Calculations on the complex formed by a Mg atom occupying an In lattice site and a N atom occupying an O lattice site (MgIn–NO) in bixbyite In₂O₃ (space group Ia3̄) (defect charge +1, C1 point symmetry) with HSE06 at r2SCAN's lattice yield a nitrogen–oxygen bond distance in the defect center of 1.358 Å and a ⟨d(Mg–O)⟩ over 2 O neighbors of the defect Mg of 2.022 Å.